Computed values

PBEsol gives a (111)-oriented film of Sr-Tl compound SrTl3 (about 8 Å thick) a workfunction of 3.3 eV.

HSE06 predicts that the (110) surface plane of Fe-Co-Pt compound Fe3CoPt4 (P4/mmm, tetragonal) (5.7 Å film) (remark: doubtful: the cells may be in different spin or electronic states, so their differences needn't come from the stated change) has a workfunction of 4.7 eV.

r2SCAN+D3(BJ)-ATM+SOC gives the (10-10) surface plane of Ba-Ir-Ga compound BaIrGa2 (P63/mmc, hexagonal) (7.4 Å film) a workfunction of 3.4 eV.

PBEsol predicts that the (101) surface of FeRh2Al3 (P4/mmm) (8.3 Å film) has a workfunction of 4.3 eV.

HSE06 predicts that the (010) surface plane of Ru-Rh-Co-Al compound RuRh2Co2Al5 (Cm, monoclinic) (8.2 Å film) has a workfunction of 4.7 eV.

HSE06 gives the (100) surface plane of Cu2GeS2Te (Imm2, orthorhombic) (5.9 Å film) a workfunction of 5.7 eV.

HSE06 predicts that the (110) surface plane of ordered Sr0.5Ca2.5Zn2 (P4/mmm, tetragonal) (10.4 Å film) has a workfunction of 3.0 eV.

PBEsol gives the (110) surface plane of Pd-Ag-Zn compound PdAgZn2 (P4/mmm, tetragonal) (4.0 Å film) a workfunction of 4.6 eV.

TM predicts that the (010) surface plane of uranium chromium nitride U2CrN3 (Immm, orthorhombic) (7.4 Å film) (remark: doubtful) has a workfunction of 2.8 eV.

HSE06 gives the (010) surface of Hf2NbAl (Cmcm) (14.8 Å film) a workfunction of 3.8 eV.

PBEsol predicts that the (110) surface plane of yttrium aluminum nitride Y3AlN (Cmcm, orthorhombic) (13.6 Å film) has a workfunction of 2.8 eV.

PBEsol gives a (010)-oriented film of indium gold zirconium telluride InAuZrTe3 (about 8 Å thick (on the ordered crystal's own axes), with Ag for the outermost In) a workfunction of 4.3 eV.

HSE06 predicts that the (100) surface plane of Mg-Sc-Au compound MgSc2Au2 (P4/mbm, tetragonal) (15.3 Å film) has a workfunction of 3.4 eV.

HSE06 predicts that the (100) surface of BaFeRhAs2 (I-4m2) (4.0 Å film) (remark: doubtful) has a workfunction of 4.3 eV.

PBEsol+SOC predicts that the (110) surface plane of Rh-Co-Al compound Rh2CoAl (Fm-3m, cubic) (6.3 Å film) has a workfunction of 4.9 eV.

LDA gives the (11-20) surface plane of hafnium zirconium nitride HfZr2N (R-3m, rhombohedral) (6.4 Å film) a workfunction of 2.7 eV.

r2SCAN predicts that the (100) surface of YScTe (P4/nmm) (12.6 Å film) has a workfunction of 3.3 eV.

r2SCAN predicts that the (100) surface of W4Mo4Cr (Fmmm) (8.8 Å film) has a workfunction of 4.8 eV.

PBEsol predicts that the (110) surface plane of Ti-Pt-Cu compound TiPt2Cu (P4/mmm, tetragonal) (6.8 Å film) has a workfunction of 4.9 eV.

BEEF-vdW predicts that the (110) surface plane of Ta-Au-Al compound Ta2AuAl (P4/mmm, tetragonal) (4.0 Å film) has a workfunction of 4.3 eV.

r2SCAN-L predicts that the (001) surface of VB (Pnma) (8.5 Å film) has a workfunction of 4.3 eV.

vdW-DF-C09 predicts that the (11-20) surface of Sb3Te2 (R-3m) (10.5 Å film) has a workfunction of 4.7 eV.

r2SCAN gives the (001) surface plane of Ag-Zn-Ga compound Ag2Zn3Ga2 (C2/m, monoclinic) (6.5 Å film) a workfunction of 4.6 eV.

PBEsol gives a (100) film of LaNi2SnP (about 11 Å thick (on the ordered crystal's own axes), with Ce for the outermost La) a workfunction of 4.0 eV.